DFT results

compound, space group, case, functional, remark, result
Y2AgGa, "P2_1/m, #11", -, r²SCAN, -, average volume per atom 24.4 A^3/atom
Ni12Ga7GeAs4, Pm, -, r²SCAN, -, bulk modulus K 144 GPa
TiVN2, "I4_1/amd, #141", "double counting: following, bands: r2scan, kelvin: 600", r2SCAN+DMFT at 600 K, -, relative DMFT spectral weight of the magnetic ions at the poorer gap edge (taken as 0 for no gap or a gap set by a wide band) 0.00 %
Ni5Si, "Cmmm, #65", -, r²SCAN, -, bulk modulus K 228 GPa
La2HfO4, "P3m1, #156", -, r2SCAN+rVV10, the magnetic order is undecided, maximum magnetic moment on an individual atom 0.21 μB; net magnetization 0.05 T; unsigned degree of spin polarisation at E_F 99 %
LaMoN3, R3c, (11-20) surface, r²SCAN, -, valence band maximum below the vacuum level 5.40 eV
PdSnF6, "R-3, #148", -, the RPA on formation and cohesion (on r2SCAN's orbitals), from white Sn, compound formation energy from RPA total energies -2.11 eV per atom
MnNb2N3, "P6_3/mmc, #194", -, r²SCAN, -, crystal density 7.54 g/cm³; E_compound − E_competing phases 29 meV atom⁻¹; cohesion energy 6.14 eV per atom; electronic DOS g(E_F) 0.23 per eV per atom
BiZr2O2, "I4/mmm, #139", -, r²SCAN, -, ΔE_f -2.37 eV per atom
TaMnSi2, "Pnma, #62", -, r²SCAN, -, average volume per atom 13.2 A^3/atom
Sn3S5, "P2_1/m, #11", -, r2SCAN+rVV10, -, average volume per atom 24.1 A^3/atom
Sc2Mn3Fe, "P6_3/mmc, #194", "double counting: fixed, bands: pbesol, kelvin: 600", PBEsol+DMFT at 600 K with a fixed double counting, -, relative DMFT spectral weight of the magnetic ions at the poorer gap edge (taken as 0 for no gap or a gap set by a wide band) 0.00 %